DFT results

rVV10 run on CF2OS (P21/c) (remark: doubtful) finished: atomic volume = 15.2 Å^3/atom
DFT (r2SCAN) run on orthorhombic CaMg5Ga2 (Immm, No. 71) finished: DOS within ~0.2 eV of E_F = 0.342 states/eV per atom
DFT (r2SCAN) run on rhombohedral MnB2GeO6 (R-3, No. 148), FM spin arrangement (remark: doubtful) finished: directional harmonic mean hole mass ⟨1/m_h*⟩⁻¹ = 3.354 m_e
DFT-PBEsol run on triclinic InSeO3H (P-1, No. 2) finished: atomic volume = 13.4 Å^3/atom
DFT-PBEsol run on rhombohedral Ti7Pb4 (R-3m, No. 166), keeping the Ti7Sn4 lattice finished: theoretical energy gap = 0.00 eV
PET-MAD-S 1.6 (machine-learned potential) run on tetragonal Pb2SnZnS4 (P4/mmm, No. 123) finished: atomic volume = 24.2 Å^3/atom
MACE-MPA-0 (machine-learned potential) run on tetragonal Mn2FePtNi2 (P4mm, No. 99) finished: bulk modulus B_0 = 158 GPa
DFT-PBEsol run on trigonal BaHfAs2O8 (P-3m1, No. 164), keeping the BaHfV2O8 lattice finished: bulk modulus B_0 = 64 GPa
r2SCAN+rVV10 run on orthorhombic CH3GeNO (Pnma, No. 62) finished: theoretical energy gap = 5.45 eV
PBE0 run on monoclinic In2VF6 (C2/m, No. 12), opposite spins on successive (001) layers finished: largest local spin magnetic moment μ_spin = 1.017 μ_B
DFT (r2SCAN) run on Cs2PdHgBr6 (I4/mmm) finished: threshold energy for strong absorption (10 per micrometer) = 1.453 eV, real part of the complex refractive index at 589 nm = 2.362, real part of the complex refractive index at 193 nm = 1.978, extinction coefficient at 193 nm = 0.616
r2SCAN+D3(BJ) run on monoclinic RuO4 (C2/c, No. 15), under biaxial strain of -3% in the (100) plane finished: theoretical energy gap = 2.49 eV
DFT (LDA) run on trigonal Ta2WMoN4 (P3m1, No. 156) finished: ΔE_f = -1.35 eV per atom
r2SCAN+D3(BJ) run on rhombohedral CdTe (R-3m, No. 166) finished: bulk modulus B_0 = 23 GPa; vs experiment: CdTe (F-43m): bulk modulus = 43.7 GPa
r2SCAN+D3(BJ) run on cubic Kr (Fm-3m, No. 225) finished: median photon energy of the optical transitions = 13.57 eV, total energy relative to the hexagonal close-packed (A3) phase = 0.02 meV atom⁻¹
GFN1-xTB (tight binding) run on 15R-SiC (R3m, No. 160), [11-20], [1-100] shear strain component = +2.25% finished: effective mass of electrons = 0.56 m_e; vs experiment: unstrained SiC (15R, R3m): electron mass = 1 m_e